Within PBEsol+D3(BJ), rhombohedral bismuth [No. 166] is found to have a density of states within about 0.2 eV of the Fermi energy of 0.127 states/eV per atom.
The neutral hydrogen interstitial in Al$_2$GaP$_3$ [No. 44] (supercell size: 30 atoms, reference: pure elements) was studied in DFT-PBE, where its formation energy equals 1.81 eV.
NbZr$_3$HfC$_3$N$_2$ [No. 44] was studied in DFT-PBEsol, where its enthalpy of formation equals -1.31 eV/atom.
A sheet of CuInP2Se6 [P-31c] (1 layer) was studied in PET-OMat-S+D3(BJ) (machine-learned potential), where its cleavage energy equals 0.34 J m⁻².
Within MACE-MPA-0 (machine-learned potential), the (11-20) surface of CdMnTe2 [P-3m1] (4.1 Å film) is found to have a surface formation energy of 0.03 J m⁻².
A neutral N vacancy in GaAlNAs [R3m] (28-atom cell, from the pure elements) was studied in r2SCAN+rVV10 (remark: doubtful: it includes the strain energy of another functional's geometry), where its formation energy equals 1.49 eV.
Within DFT (LDA), the (1 0 0) surface plane of AlGaInAs$_3$ [No. 44] (film thickness 8.2 Å) (remark: doubtful: it includes the strain energy of another functional's geometry) is found to have a surface formation energy of 0.79 J m⁻².
Strontium on the potassium site in high-pressure rhombohedral KO$_3$Cl (1 out of 7) was studied in PET-OMat-S (machine-learned potential) (remark: doubtful: it relaxed to a cell whose proportions differ from the given one's by over 8%), where its substitution energy equals -2.06 eV.
Within EAM (force field), Al$_4$CuAu [No. 97] (remark: without LO-TO splitting) is found to have a highest Γ-point phonon frequency of 260 1/cm.
Antimony on the silicon site in ordered PtGe$_{0.5}$Si$_{0.5}$ [No. 26] (doped with 25% antimony, biaxially strained by +1% in the ordered crystal's own (001) plane) was studied in DFT (LDA), where its density of states within about 0.4 eV of the Fermi energy equals 0.296 states/eV per atom.
A two-dimensional crystal of CrBr$_2$Cl was studied in DFT-PBEsol, where its EA equals 4.63 eV.
Within DFT-PBE, the (110) surface of zinc-blende ZnSe [F-43m] (16.2 Å film) is found to have a surface formation energy of 0.32 J m⁻². In the lab, it shows a surface energy of 0.6 J/m² ((110) face, fracture energy, fracture experiments).